Simulation summary

compound, symmetry, theory, result
V₄SiC₂P, P6̄m2, r2SCAN, ε_2^inter(3 eV) 13; ε_2^inter(5 eV) 13
R-phase TiNi, P3̄, r2SCAN, ε_2^inter(3 eV) 22; ε_2^inter(5 eV) 12
Hf₄GeSe₅, C2/m, r2SCAN, ε_2^inter(0.5 eV) 6.7; ε_2^inter(0.75 eV) 3.0; ε_2^inter(1 eV) 5.5; ε_2^inter(1.25 eV) 3.9; ε_2^inter(1.5 eV) 8.4; ε_2^inter(2 eV) 10
IrPdZnSn, I4̄m2, r2SCAN, ε_2^inter(3 eV) 11; ε_2^inter(5 eV) 7.4
AgBiTe₂, R3̄m, r²SCAN+rVV10, ε_2^inter(0.5 eV) 0.00; ε_2^inter(0.75 eV) 0.00; ε_2^inter(1 eV) 0.00; ε_2^inter(1.25 eV) 0.98; ε_2^inter(1.5 eV) 18; ε_2^inter(2 eV) 88
RhZn2Ge2, C2/m, r2SCAN, ε_2^inter(0.5 eV) 49; ε_2^inter(0.75 eV) 44; ε_2^inter(1 eV) 49; ε_2^inter(1.25 eV) 42; ε_2^inter(1.5 eV) 34; ε_2^inter(2 eV) 26
LaNiPdGa, P6̄m2, r2SCAN, ε_2^inter(3 eV) 9.4; ε_2^inter(5 eV) 5.9
Ca₂Cu₄GeSi, P3̄m1, r2SCAN, ε_2^inter(0.5 eV) 22; ε_2^inter(0.75 eV) 16; ε_2^inter(1 eV) 9.7; ε_2^inter(1.25 eV) 11; ε_2^inter(1.5 eV) 14; ε_2^inter(2 eV) 11
Sc₆Si₂TeSe₃, C2/m, r2SCAN, ε_2^inter(0.5 eV) 6.2; ε_2^inter(0.75 eV) 12; ε_2^inter(1 eV) 10; ε_2^inter(1.25 eV) 12; ε_2^inter(1.5 eV) 13; ε_2^inter(2 eV) 11
Cs2CdF5, P4/mmm, r2SCAN, ε_2^inter(0.5 eV) 0.00; ε_2^inter(0.75 eV) 0.00; ε_2^inter(1 eV) 0.00; ε_2^inter(1.25 eV) 0.22; ε_2^inter(1.5 eV) 2.6; ε_2^inter(2 eV) 0.38
Ti₅Rh₆Cu, Immm, r2SCAN, ε_2^inter(3 eV) 28; ε_2^inter(5 eV) 11
Y3RhIr2Zn3, P-62m, r2SCAN, ε_2^inter(0.5 eV) 48; ε_2^inter(0.75 eV) 46; ε_2^inter(1 eV) 32; ε_2^inter(1.25 eV) 38; ε_2^inter(1.5 eV) 38; ε_2^inter(2 eV) 21